Calculated properties

carborundum (SiC) (P63mc), substitutional In on the Si site at the Si-core 30° Shockley partial in the basal plane, 4H polytype, Burgers vector 1/3⟨1-100⟩, line along ⟨11-20⟩, glide plane (0001), core structure: glide set, with its core atoms paired along the line, one defect per 12.3 Å of line | r2SCAN meta-GGA | distance from In to its nearest atom (in the bulk, charge -1) 2.12 Å | Löwdin charge of In (in the bulk, charge -1) 0.66 e
an extra In atom in amorphous Al3O3N, charge 0, mean over cells' lowest sites | r2SCAN meta-GGA (remark: this method missed its lab check; a learned potential made the glass; charge or spin leaves the guest in some cells) | distance from In to its nearest atom 2.27 Å
Si (Fd-3m), In on Si's site at the 90° Shockley partial, Burgers vector 1/6⟨112⟩, line along ⟨110⟩, glide plane (111), core structure: glide set, with the single-period reconstruction, one defect per 15.4 Å of line | r2SCAN meta-GGA | distance from In to its nearest atom (at the core, charge -1) 2.54 Å | Löwdin charge of In (at the core, charge -1) -0.06 e | distance of its best site from the core's centre (charge -1) 3.5 Å | excess Voronoi volume of its best site in the clean core (charge -1) 6.3 %
In atom dissolved interstitially in amorphous Al2O3, q = +2, ensemble mean over amorphous models, lowest-energy site in each | r2SCAN meta-GGA (remark: this method missed its lab check; a learned potential made the glass) | distance from In to its nearest atom 2.16 Å
In atom dissolved interstitially in amorphous Ta2O5, q = +3, ensemble mean over amorphous models, lowest-energy site in each | r2SCAN meta-GGA (remark: this method missed its lab check; a learned potential made the glass) | distance from In to its nearest atom 2.06 Å
elemental ruthenium (Ru) (P63/mmc), In substituting for Ru at an ⟨a⟩-type edge dislocation on the prismatic plane, b = 1/3⟨11-20⟩, line direction [0001], slip plane (1-100), one defect per 8.5 Å of dislocation line | GGA-PBEsol | distance from In to its nearest atom (at the core) 2.68 Å | Löwdin charge of In (at the core) -0.67 e | distance of its best site from the core's centre 1.6 Å | excess Voronoi volume of its best site in the clean core 21.2 %
borosilicate glass with four B for every 15 Si, containing one interstitial In atom, q = +3, ensemble mean over amorphous models, lowest-energy site in each | r2SCAN meta-GGA (remark: this method missed its lab check; the glass is a bond-switching model) | distance from In to its nearest atom 2.17 Å